First-principles data

At the r²SCAN level, orthorhombic Ca1 Ga1 Y1 [Cmcm] shows an average Bader charge of Ca of 0.97 e, an average Bader charge of Y of 0.73 e and an average Bader charge of Ga of -1.67 e.
At the r²SCAN level, orthorhombic Sn1 Th1 Zr2 [Cmcm] shows an average Bader charge of Th of 1.24 e, an average Bader charge of Zr of 0.40 e and an average Bader charge of Sn of -1.87 e.
At the r²SCAN+rVV10 level, monoclinic K3 Pa1 Te6 Ti2 [C2/m] shows an average Bader charge of K of 0.78 e, an average Bader charge of Pa of 1.89 e, an average Bader charge of Ti of 1.37 e and an average Bader charge of Te of -1.16 e.
At the r²SCAN level, monoclinic Au2 Ir1 La6 Ru1 [P2$_1$/c] shows an average Bader charge of La of 1.24 e, an average Bader charge of Ru of -1.84 e, an average Bader charge of Ir of -1.99 e and an average Bader charge of Au of -1.79 e.